ordered Hf0.5Zr0.5O2 (No. 7), (La_Zr–W_Hf) defect complex, polar orthorhombic phase, Hf and Zr in alternate (001) planes, charge -2, spin 3/2, about C1 symmetry, nucleus: La with 8 O at 2.21 to 2.83 Å, part of the defect, 3.65 Å from the atom with the most spin
functional: HSE
remark: hardly checked against measurements for such a metal; the isotropic part lacks core polarization
smallest-magnitude principal value of the ¹³⁹La hyperfine tensor: -0.06 MHz
intermediate-magnitude principal value of the ¹³⁹La hyperfine tensor: -0.16 MHz
largest-magnitude principal value of the ¹³⁹La hyperfine tensor: -0.84 MHz

hexagonal La2O3, Ge_La center, charge -2, spin 1/2, about C1 symmetry, nucleus: La with 7 O at 2.33 to 3.15 Å, 3.71 Å from the atom with the most spin
functional: HSE
remark: this charge is never the stable one; the isotropic part lacks core polarization
smallest-magnitude principal value of the ¹³⁹La hyperfine tensor: 10.1 MHz
intermediate-magnitude principal value of the ¹³⁹La hyperfine tensor: 10.7 MHz
largest-magnitude principal value of the ¹³⁹La hyperfine tensor: 21.7 MHz